Computed values

Formula  Space group  Case  Method  Remark  Result
Al2N5Sc3  R-3m  neutral V_Sc (site 2 of 2), supercell of 40 atoms  AM05  doubtful  net spin moment of the cell 0.020 μB; largest spin moment on one atom 0.002 μB
Na2CdSnTe4  I-42m  (100) surface, 8.2 Å film  HSE06@PBE  -  ionization energy 5.97 eV